formula & space group & system & theory & remark & result \\
\hline
Ba$_{3}$Nb$_{2}$O$_{9}$Sn & Cmmm, No. 65 & keeping the Ba$_{3}$Ti$_{2}$SnO$_{9}$ lattice & GGA-PBE & - & ⟨d$_{NN}$⟩ 2.198 Å; ⟨d⟩ from the Nb site to its 6 NNs 2.031 Å \\
SSeW & - & 2D slab, in-plane ε$_{xx}$ = ε$_{yy}$ = +2% & GGA-PBEsol & - & ⟨d$_{NN}$⟩ 2.456 Å; thickness excluding van der Waals radii 3.196 Å; minimum first-shell coordination distance d$_{min}$ of W 2.419 Å; maximum distance from W to its first-shell neighbors 2.530 Å \\
ZrVSb2Cl2 & - & sheet & DFT-LDA & - & ⟨d$_{NN}$⟩ 2.568 Å; thickness excluding van der Waals radii 4.065 Å; a-axis lattice constant 3.186 Å; cell length b 5.521 Å; ⟨d⟩ from the Sb site to its 3 NNs 2.936 Å \\
NbSeTe & P$\bar{6}$m2, No. 187 & +2.25% [11$\bar{2}$0]/[0001] shear strain & PBE+D3(BJ) & - & ⟨d$_{NN}$⟩ 2.691 Å; minimum first-shell coordination distance d$_{min}$ of Nb 2.605 Å; maximum distance from Nb to its first-shell neighbors 2.782 Å \\
Ge$_{2}$NiPd & Pmn2$_{1}$, No. 31 & +5.4% [100]/[001] shear strain & GGA-PBEsol & - & ⟨d$_{NN}$⟩ 2.394 Å; minimum first-shell coordination distance d$_{min}$ of Pd 2.399 Å; maximum distance from Pd to its first-shell neighbors 2.951 Å \\
α-NiS & - & +2% [1$\bar{1}$00] uniaxial strain, lateral dimensions fixed & GGA-PBEsol & - & ⟨d$_{NN}$⟩ 2.348 Å; minimum first-shell coordination distance d$_{min}$ of S 2.348 Å; maximum distance from S to its first-shell neighbors 2.374 Å \\
As & - & sheet & GGA-PBE & - & ⟨d$_{NN}$⟩ 2.494 Å; thickness excluding van der Waals radii 2.400 Å; a-axis lattice constant 3.684 Å; cell length b 4.761 Å; ⟨d⟩ from the As site to its 3 NNs 2.503 Å \\
AsMgNa & P4/nmm, No. 129 & +2.4% biaxial strain in (001), no Poisson relaxation & GGA-PBE & - & ⟨d$_{NN}$⟩ 2.825 Å; minimum first-shell coordination distance d$_{min}$ of Mg 2.729 Å; maximum distance from Mg to its first-shell neighbors 2.729 Å \\
GeS$_{4}$Sb$_{2}$ & - & 2D slab, keeping the GeSb$_{2}$Se$_{4}$ lattice & rev-vdW-DF2 & - & ⟨d$_{NN}$⟩ 2.690 Å; thickness excluding van der Waals radii 9.702 Å; average distance from the S site to its first coordination shell 2.758 Å \\
KLaO$_{6}$Zr$_{2}$ & I$\bar{4}$2m, No. 121 & -3.6% biaxial strain in (001), no Poisson relaxation & r2SCAN meta-GGA & - & ⟨d$_{NN}$⟩ 2.153 Å; minimum first-shell coordination distance d$_{min}$ of K 2.703 Å; maximum distance from K to its first-shell neighbors 3.478 Å \\
rocksalt LaP & Fm$\bar{3}$m, No. 225 & +1.2% [110]/[001] shear strain & GGA-PBEsol & - & ⟨d$_{NN}$⟩ 2.988 Å; minimum first-shell coordination distance d$_{min}$ of P 2.988 Å; maximum distance from P to its first-shell neighbors 2.988 Å \\
SrCaZr2O6 & P4/mmm & on the lattice of BaCaZr2O6 & GGA-PBE & - & ⟨d$_{NN}$⟩ 2.254 Å; ⟨d⟩ from the Sr site to its 12 NNs 2.968 Å \\
As$_{2}$MnNb & P$\bar{3}$m1, No. 164 & +2% biaxial strain in (0001), no Poisson relaxation & GGA-PBEsol & - & ⟨d$_{NN}$⟩ 2.506 Å; minimum first-shell coordination distance d$_{min}$ of Mn 2.461 Å; maximum distance from Mn to its first-shell neighbors 2.461 Å \\
Sc3Y2N5 & R-3m & on the lattice of Sc3In2N5 & GGA-PBE & - & ⟨d$_{NN}$⟩ 2.280 Å; ⟨d⟩ from the Y site to its 6 NNs 2.354 Å \\
GeSc$_{2}$Se$_{4}$ & - & 2D slab & GGA-PBEsol & - & ⟨d$_{NN}$⟩ 2.614 Å; thickness excluding van der Waals radii 10.12 Å; a-axis lattice constant 3.770 Å; ⟨d⟩ from the Sc site to its 6 NNs 2.691 Å \\
BrNZr & - & 2D slab, in-plane ε$_{xx}$ = ε$_{yy}$ = -1% & GGA-PBEsol & - & ⟨d$_{NN}$⟩ 2.362 Å; thickness excluding van der Waals radii 6.559 Å; minimum first-shell coordination distance d$_{min}$ of Zr 2.113 Å; maximum distance from Zr to its first-shell neighbors 2.168 Å \\
Li2Co3NbO8 & P63mc & +2.4% uniaxial strain along [11-20], other dimensions held & GGA-PBE & - & ⟨d$_{NN}$⟩ 1.901 Å; minimum first-shell coordination distance d$_{min}$ of Li 1.784 Å; maximum distance from Li to its first-shell neighbors 2.053 Å \\
AlAs$_{2}$In$_{2}$Sb & Imm2, No. 44 & +2.25% [010]/[001] shear strain & GGA-PBE & - & ⟨d$_{NN}$⟩ 2.627 Å; minimum first-shell coordination distance d$_{min}$ of Al 2.547 Å; maximum distance from Al to its first-shell neighbors 2.686 Å \\
Al$_{5}$In$_{3}$N$_{8}$ & P3m1, No. 156 & +0.75% [1$\bar{1}$00]/[0001] shear strain & GGA-PBEsol & - & ⟨d$_{NN}$⟩ 1.940 Å; minimum first-shell coordination distance d$_{min}$ of Al 1.872 Å; maximum distance from Al to its first-shell neighbors 1.965 Å \\
Al$_{2}$CS & R$\bar{3}$m, No. 166 & +1% [1$\bar{1}$00] uniaxial strain, lateral dimensions fixed & GGA-PBE & - & ⟨d$_{NN}$⟩ 2.223 Å; minimum first-shell coordination distance d$_{min}$ of Al 2.122 Å; maximum distance from Al to its first-shell neighbors 2.139 Å \\
SiTi & I$\bar{4}$m2, No. 119 & keeping the SiGa lattice & GGA-PBEsol & doubtful & ⟨d$_{NN}$⟩ 2.569 Å \\
diamond (C) & - & +1% biaxial strain in (001), no Poisson relaxation & GGA-PBE & - & ⟨d$_{NN}$⟩ 1.558 Å; minimum first-shell coordination distance d$_{min}$ of C 1.558 Å; maximum distance from C to its first-shell neighbors 1.558 Å \\
IrMoO$_{5}$ & Amm2, No. 38 & +4.5% biaxial strain in (001), no Poisson relaxation & GGA-PBE & - & ⟨d$_{NN}$⟩ 1.941 Å; minimum first-shell coordination distance d$_{min}$ of O 1.790 Å; maximum distance from O to its first-shell neighbors 2.099 Å \\
Li2TiO3 & Immm & +1.12% shear strain between [001] and [100] & GGA-PBEsol & - & ⟨d$_{NN}$⟩ 1.971 Å; minimum first-shell coordination distance d$_{min}$ of O 1.962 Å; maximum distance from O to its first-shell neighbors 2.192 Å \\